Simulation summary

crystal, symmetry, case, method, remark, result
zinc-blende AlAs, F-43m, "O substitutional on As (O_As), lowest-energy structure taken separately for each charge", HSE06, not checked against measurements, (−/0) defect level above the top of the valence band 1.42 eV; pressure derivative of the (0/-1) level position above the valence-band maximum -20 meV/GPa; pressure coefficient of E_C − ε(0/-1) -1 meV/GPa
CH₃N(CH₂)CH₂/Pt(111), -, -, RPBE//rev-vdW-DF2, the same calculation in rev-vdW-DF2 missed its lab check, "ΔE_f (vs. CH₄(g), NH₃(g), H₂(g)) 3.63 eV"
"SiO₂/4H-SiC (polar faces, model 2)", -, "C atom (bonded to 1 C at 1.69 Å and 4 Si at 1.78 to 1.88 Å; 1.7 Å from the defect's centre; 1.7 Å into the 4H-SiC from the interface at the Si face (0001) of 4H-SiC) at a C dangling bond (backed by three Si, a C adatom over a second-layer C) (charge +1; at the interface at the Si face (0001) of 4H-SiC) in a stack", HSE06, one small model of the interface, ground-state intrinsic atomic orbital (IAO) charge on the carbon atom -0.97 e
HfO₂/SiO₂ on s-Si₀.₅Ge₀.₅(001) (pseudomorphic to Si), -, "Si atom (bonded to 1 H at 1.49 Å, 2 Si at 2.37 to 2.43 Å and 1 Ge at 2.41 Å; 0.5 Å into the Si0.5Ge0.5 from the Si0.5Ge0.5/SiO2 interface at the channel's upper face) in a stack", HSE06 ΔSCF, atoms' shifts narrowly missed their lab check; one small model of the interface; the alloy is an ordered stand-in; the frozen core made Si's shifts 12% too large in test molecules, Si 2p BE shift (reference: mean peak position inside the Si₀.₅Ge₀.₅) 0.19 eV
perovskite SrTiO3, -, "(111) film at 0% biaxial strain, space group R3c", DD-PBE0 on r²SCAN+rVV10 geometries, not checked against measurements; its symmetry isn't settled, calculated band gap E_g 3.4 eV
cubic Si, Fd-3m, "(111) cleavage with Te replacing Si atoms at the fracture plane, 1 Te per 4 primitive in-plane unit cells (planar density 1.95 × 10¹⁴ cm⁻²), electrically neutral cell, fracture plane between layers initially 2.36 Å apart", r2SCAN, not checked against measurements, "change in the work of rigid separation from the pure host value, per tellurium atom -2.66 eV; theoretical cohesive strength for rigid-block separation 16.9 GPa; relative change in cohesive strength (peak traction) vs. the pure crystal -24.0 %"
"hydroxylated monoclinic ZrO2(-111), with 4.5 bridging OH per nm²", -, "reaction O-H* + HfCl4 → O-HfCl3* + HCl at a full inhibitor layer of butylphosphonic acid (bound by BuPO3H2 + OH* → PC4H10O3* + H2O; 4.5 per nm²), less one molecule per cell,, 1.33 nm² cell", HSE06-D3(BJ)//r²SCAN+rVV10, "not checked against measurements; from a constrained structure, not a true saddle; the reference layer relaxed to a lower form; the true top may be higher", "transition-state energy relative to the separated reactants 0.03 eV; transition-state energy relative to the adsorbed state 0.68 eV; change in transition-state energy due to the inhibitor (inhibited − uninhibited, most favorable site on each) 2.84 eV"
splitting of a free BO₂ molecule into neutral BO and O fragments, -, -, PBE0-D3(BJ)//ωB97X-D3(BJ), not checked against measurements, bond dissociation energy D_0 5.66 eV
low-k organosilicate glass (SiCOH) with a 2:3 CH3:Si ratio (Si₂₇C₁₈O₄₅H₅₄ supercell), -, "one NO molecule, in the limiting constriction of one cell, whose centre lies 1.71 Å from the nearest atom of the undistorted network, shortest contact 2.52 Å for O···H", PBE0-D3(BJ) on r²SCAN+rVV10 geometries, "not checked against measurements; the glass is a bond-switching model; the search can miss sites where the gas takes an electron or reacts; what the saddle joins is unconfirmed; the top is approximate, as no saddle converged", "energy barrier for permeation from the gas phase to the highest saddle point on the most favourable path through the glass 0.12 eV; E_TS − E_min for diffusion (TS: highest point of the easiest path through the glass, min: lowest-energy site) 0.35 eV"
abstraction reaction MoO₂F₂ + SiH₃ → MoO₂F + SiH₃F in the gas phase, -, -, ωB97X-D3(BJ), -, "entropy of activation at 298 K and 1 bar (doublet pathway, from separated reactants) -151.3 J/(mol K); ZPVE term in the enthalpy barrier for the doublet channel with respect to infinitely separated reactants 8.2 kJ mol⁻¹"
reaction of the HF₂⁻ anion with Ge(OH)₃–OGe(OH)₃ (model compound for GeO₂) that cleaves the Ge–O linkage in water, -, "with 3 extra explicit water molecules and 1 M etchant, via an associative route", PBE0-D3(BJ)/SMD//B3LYP-D4, this method missed its lab check, "effective activation Gibbs energy at 25 °C (maximum rise above the lowest preceding minimum, reactants included) 23.7 kJ mol⁻¹; log₁₀(k_TST/s⁻¹) per bond (25 °C, [etchant] = 1 M) 8.6"
monoclinic (P21/c) ZrO₂ where Gd and Ge occupy 6.25% and 3.12% of the cation sites and compensating vacancies occupy 1.56% of the O sites, -, "fully relaxed Zr₂₉Gd₂GeO₆₃ supercell, one special quasi-random structure", r²SCAN+rVV10, not checked against measurements, mean high-frequency relative permittivity 4.78
adsorbate-free Cu(111) surface, -, "ordered monolayer of the carboxylic acid C19H38O2 (R-COOH → RCOO* + ½ H2, R = octadecyl), molecular coverage 3.64 nm⁻², 1 per periodic cell", rev-vdW-DF2, this kind of calculation missed its lab check, "z_max(molecules) − z_max(uncoated surface), excluding H atoms 16.9 Å"
α-cristobalite SiO₂(101) at a single-silanol coverage of 4.9 groups/nm², -, "etch step (*O)3Si(NH2) + H2O(g) → (*O)2Si(NH2)(OH) + *OH (H2O breaking the Si-O back bond), supercell cross-section 1.63 nm²", transition-state theory on RPBE//r²SCAN+rVV10, r2SCAN+rVV10 missed its lab check on barriers, log base 10 of the number of barrier crossings per second per open site from the gas at 25 °C and 1 Torr -25.0; log base 10 of the number of barrier crossings per second per open site from the gas at 250 °C and 1 Torr -13.6; log base 10 of the number of barrier crossings per second per open site from the gas at 600 °C and 1 Torr -7.5; log10 of the rate constant in s⁻¹ for reaction from the adsorbed state at 25 °C -18.2; log10 of the rate constant in s⁻¹ for reaction from the adsorbed state at 250 °C -5.3
a-HfO₂ with a surface OH coverage of 6.7 per nm², -, "tetrakis(ethylmethylamido)hafnium adsorbed on a full inhibitor layer of acetylacetone (enol) (bound by Hacac + OH* → C5H7O2* + H2O; 3.3 per nm²), less one molecule per cell,, simulation cell cross-section 1.19 nm²", transition-state theory on rev-vdW-DF2//r²SCAN+rVV10, not checked against measurements; crowded by its periodic images; one patch of a glass that a learned potential made; with estimated vibrations, common logarithm of k_des in s⁻¹ for the molecularly adsorbed species leaving intact at 150 °C 12.2
InGaZnO₄ quenched into the amorphous state at 3 K ps⁻¹, -, "In atom (neighbours O at 2.07, 2.13, 2.19, 2.22, 2.25 and 2.36 Å; nearest metal Ga at 3.17 Å; 2.63 Å from the defect) at interstitial H (charge +1; as a hydroxyl; nearest metals Zn at 2.4 Å, In at 2.6 Å, In at 2.7 Å, In at 2.8 Å and In at 2.8 Å)", LAK ΔSCF on r²SCAN geometries, "not checked against measurements; a learned potential made the glass; without the cell's charged background, about 0.2 eV higher per unit of positive charge", In 3d XPS binding energy shift vs. the mean over In atoms in the defect-free film -0.05 eV